Computed values

crystal	system	functional	remark	¹¹⁵In quadrupolar coupling constant C_Q [MHz]	electric field gradient asymmetry parameter
InGaZnO₄ (amorphous)	In atom (neighbours O at 2.05, 2.07, 2.21 and 2.25 Å; H at 1.84 Å; nearest metal In at 3.08 Å; 1.84 Å from the defect) at an O vacancy holding one H (charge +1; as H on metal; the missing O was bonded to 2 In and 1 Zn; nearest metals In at 2.0 Å, In at 2.2 Å, Zn at 2.6 Å, Ga at 3.4 Å and Ga at 3.6 Å)	r²SCAN	such values missed their lab check, which had only other elements; a learned potential made the glass; includes a lasting rearrangement of the glass	-230	0.74